AgAuAl₂Te₄ [I4̄2m, No. 121]
functional: r2SCAN+rVV10
band centre from the valence band top (filled shells, Te 5s): -11.85 eV
electrons per atom (filled shells, Te 5p): 4.5
band centre from the valence band top (filled shells, Te 5p): -3.27 eV

K₃Bi₂InS₆ [C2/m, No. 12]
functional: r2SCAN+rVV10
band centre from the valence band top (filled shells, In 5s): -5.67 eV
electrons per atom (filled shells, In 5p): 1.6
electrons per atom (filled shells, S 3p): 4.9
band centre from the valence band top (filled shells, S 3p): -1.80 eV

AgPbMgCl₅ [C2/c, No. 15]
functional: r2SCAN+rVV10
band centre from the valence band top (filled shells, Cl 3p): -2.71 eV

Ag₈GeTe₆ [P1, No. 1]
functional: r2SCAN+rVV10
band centre from the valence band top (filled shells, Te 5s): -11.47 eV
electrons per atom (filled shells, Te 5p): 4.6
band centre from the valence band top (filled shells, Te 5p): -2.97 eV

AgBi₅S₈ [F4̄3m, No. 216]
functional: r2SCAN+rVV10
band centre from the valence band top (filled shells, S 3p): -2.29 eV

TlZnSnBr₅ [C2/c, No. 15]
functional: r2SCAN+rVV10
band centre from the valence band top (filled shells, Sn 5s): -5.05 eV
electrons per atom (filled shells, Sn 5p): 1.4
electrons per atom (filled shells, Br 4p): 5.5
band centre from the valence band top (filled shells, Br 4p): -2.47 eV

Rb₃Mg₂SnCl₉ [P3̄m1, No. 164]
functional: r2SCAN+rVV10
band centre from the valence band top (filled shells, Cl 3p): -2.66 eV

Ag2MgGeS4 [Pmn21]
functional: DFT-r2SCAN
band centre from the valence band top (filled shells, S 3p): -3.04 eV

CsGd₂Cu₃S₅ [Cmcm, No. 63]
functional: DFT-r2SCAN
band centre from the valence band top (filled shells, Cu 3d): -1.88 eV
electrons per atom (filled shells, S 3p): 4.9
band centre from the valence band top (filled shells, S 3p): -3.24 eV

RbCaUCl₆ [P3̄1c, No. 163]
functional: r2SCAN+U
band centre from the valence band top (filled shells, Cl 3p): -4.06 eV

Ba₃Ga₂Sb₄ [C2/c, No. 15]
functional: r2SCAN+rVV10
band centre from the valence band top (filled shells, Sb 5s): -8.89 eV
electrons per atom (filled shells, Sb 5p): 4.2
band centre from the valence band top (filled shells, Sb 5p): -1.94 eV

Tl₄TiS₄ [P2₁/c, No. 14]
functional: r2SCAN+rVV10
band centre from the valence band top (filled shells, S 3p): -1.62 eV

C₁₄H₆Br₂S₄ [P2₁/c, No. 14]
functional: r2SCAN+rVV10
band centre from the valence band top (filled shells, Br 4p): -3.83 eV

Th₂H₂TeS₂ [R3̄m, No. 166]
functional: r2SCAN+rVV10
band centre from the valence band top (filled shells, Te 5s): -9.88 eV
electrons per atom (filled shells, Te 5p): 4.4
band centre from the valence band top (filled shells, Te 5p): -1.42 eV
electrons per atom (filled shells, S 3p): 4.5
band centre from the valence band top (filled shells, S 3p): -1.32 eV

Ag₂HgSiTeSe₃ [Cm, No. 8]
functional: r2SCAN+rVV10
band centre from the valence band top (filled shells, Te 5s): -11.40 eV
electrons per atom (filled shells, Te 5p): 4.5
band centre from the valence band top (filled shells, Te 5p): -2.75 eV
electrons per atom (filled shells, Se 4p): 4.7
band centre from the valence band top (filled shells, Se 4p): -3.22 eV

Rb₄EuBr₆ [R3̄c, No. 167]
functional: r2SCAN+rVV10
band centre from the valence band top (filled shells, Br 4p): -4.48 eV

RbCeZnSe₃ [Cmcm, No. 63]
functional: r2SCAN+rVV10
band centre from the valence band top (filled shells, Zn 3d): -7.73 eV
electrons per atom (filled shells, Se 4p): 4.9
band centre from the valence band top (filled shells, Se 4p): -2.94 eV

CsLiLa₂S₄ [Cmcm, No. 63]
functional: r2SCAN+rVV10
band centre from the valence band top (filled shells, S 3p): -1.19 eV

Na2ZrTe2Se [C2/m]
functional: r2SCAN+rVV10
band centre from the valence band top (filled shells, Se 4p): -2.67 eV

GaSAt [P2₁/c, No. 14]
functional: r2SCAN+rVV10
band centre from the valence band top (filled shells, At 6p): -1.60 eV

K3Ag3Nb2S8 [C2/c]
functional: r2SCAN+rVV10
band centre from the valence band top (filled shells, S 3p): -2.39 eV

CsTlGeTe₅ [I4/mcm, No. 140]
functional: r2SCAN+rVV10
band centre from the valence band top (filled shells, Ge 4s): -9.48 eV
electrons per atom (filled shells, Ge 4p): 2.4
electrons per atom (filled shells, Te 5s): 1.8
band centre from the valence band top (filled shells, Te 5s): -10.95 eV
electrons per atom (filled shells, Te 5p): 4.2
band centre from the valence band top (filled shells, Te 5p): -2.46 eV

Ba₂MgGa₂As₄ [C2/m, No. 12]
functional: r2SCAN+rVV10
band centre from the valence band top (filled shells, As 4s): -10.49 eV
electrons per atom (filled shells, As 4p): 4.3
band centre from the valence band top (filled shells, As 4p): -2.53 eV

PaHTeSe [R3m]
functional: r2SCAN+rVV10
band centre from the valence band top (filled shells, Te 5s): -9.81 eV
electrons per atom (filled shells, Te 5p): 4.0
band centre from the valence band top (filled shells, Te 5p): -1.27 eV
electrons per atom (filled shells, Se 4p): 4.2
band centre from the valence band top (filled shells, Se 4p): -2.00 eV

InCrS₂ [Cm, No. 8]
functional: DFT-r2SCAN
band centre from the valence band top (filled shells, S 3p): -2.97 eV

RbSb₂Br₇ [P1̄, No. 2]
functional: r2SCAN+rVV10
band centre from the valence band top (filled shells, Br 4p): -1.82 eV

KTlPbSe₂ [C2/m, No. 12]
functional: r2SCAN+rVV10
band centre from the valence band top (filled shells, Pb 6s): -7.69 eV
electrons per atom (filled shells, Pb 6p): 1.7
electrons per atom (filled shells, Se 4p): 4.7
band centre from the valence band top (filled shells, Se 4p): -2.16 eV

BaAgPuTe3 [Cmcm]
functional: r2SCAN+rVV10
band centre from the valence band top (filled shells, Pu 5f): -1.13 eV
electrons per atom (filled shells, Te 5s): 1.7
band centre from the valence band top (filled shells, Te 5s): -11.05 eV
electrons per atom (filled shells, Te 5p): 4.8
band centre from the valence band top (filled shells, Te 5p): -2.56 eV

Rb₂Ce₂MgS₆ [C2/m, No. 12]
functional: r2SCAN+rVV10
band centre from the valence band top (filled shells, S 3p): -1.02 eV

SrAgPaS₄ [Imma, No. 74]
functional: r2SCAN+rVV10
band centre from the valence band top (filled shells, S 3p): -2.72 eV

Ba₂Ce₃S₈ [C2/m, No. 12]
functional: r2SCAN+rVV10
band centre from the valence band top (filled shells, S 3p): -1.19 eV

Ga₂AsSe₄ [P4/nnc, No. 126]
functional: r2SCAN+rVV10
band centre from the valence band top (filled shells, As 4p): -3.38 eV
electrons per atom (filled shells, Se 4p): 4.4
band centre from the valence band top (filled shells, Se 4p): -2.57 eV